Computed values

Task: estimate the GGA-PBE result for Li4AgCuAs2 in R3m, no. 160.
Answer: formation energy from the elements -0.48 eV per atom

Task: estimate the MACE-MPA-0 (machine-learned potential) result for AlInN2 in Cm, no. 8.
Answer: formation energy from the elements -0.65 eV per atom

Task: estimate the SevenNet-l3i5 (machine-learned potential) result for eta-Hf3N2 in R-3m.
Answer: formation energy from the elements -1.51 eV per atom

Q: What does r²SCAN give for a 2D sheet of Re2S3Se (remark: doubtful: the cells may differ in a second way, such as a distortion that only some of them made, so their differences needn't come from the stated change)?
A: The formation energy from the elements is -0.36 eV per atom.

Task: estimate the r2SCAN+rVV10 result for Sn2TeSe in Pmc21, no. 26 (remark: doubtful: it includes the strain energy of another functional's geometry).
Answer: formation energy from the elements -0.36 eV per atom

Q: What does GGA-PBE give for B2NP in Pmm2 (remark: doubtful: it includes the strain energy of another functional's geometry)?
A: The formation energy from the elements is -0.25 eV per atom.

Q: What does GGA-PBEsol give for CeRhCd2In3 in P-4m2?
A: The formation energy from the elements is -0.35 eV per atom.

Q: What does rSCAN give for CuY3S3TeSe in P-6, no. 174 (remark: doubtful: it includes the strain energy of another functional's geometry)?
A: The formation energy from the elements is -1.47 eV per atom.

Task: estimate the GGA-PBE result for CoAl in R-3m (spins ferromagnetic).
Answer: formation energy from the elements -0.25 eV per atom
When CoAl (ξ) is measured, the formation enthalpy is -110 kJ/mol.

Q: What does rVV10 give for HgBeS2 in P-6m2, no. 187?
A: The formation energy from the elements is -0.39 eV per atom.

Task: estimate the GGA-PBEsol result for HfTaSi in Ima2, no. 46.
Answer: formation energy from the elements -0.69 eV per atom

Q: What does GGA-PBE give for TaNbSb2 in Imm2, no. 44 (remark: doubtful: it includes the strain energy of another functional's geometry)?
A: The formation energy from the elements is -0.06 eV per atom.

Q: What does GGA-PBE give for In4Sb3P in P-43m?
A: The formation energy from the elements is -0.12 eV per atom.

Q: What does GGA-PBEsol give for BaMgF4 in R-3m?
A: The formation energy from the elements is -3.48 eV per atom.

Task: estimate the GGA-PBE result for Zr3Mn8Zn in Cm.
Answer: formation energy from the elements -0.13 eV per atom

Q: What does GGA-PBE give for Pt8In2Bi in P4/mmm, no. 123?
A: The formation energy from the elements is -0.27 eV per atom.